| formula | symmetry | theory | result |
|---|---|---|---|
| Cu3Co | Pmm2, #25 | PET-OMat-S (machine-learned potential) | incompressibility 155 GPa |
| MoAsBr | R3m | DFT-PBE | calculated band gap 0.42 eV |